{"formula": "AlIn2Zr", "sg": "I4/mmm", "case": "(100) slab, 4.1 Å film", "xc": "hybrid DFT (HSE06)", "remark": "doubtful: it includes the strain energy of another functional's geometry", "surface energy [J/m²]": 1.37}
{"formula": "Ga3MnCa3Ge2", "sg": "P-62m", "xc": "DFT-PBEsol", "lowest optical phonon at the zone centre (negative if imaginary) [cm⁻¹]": 99.54}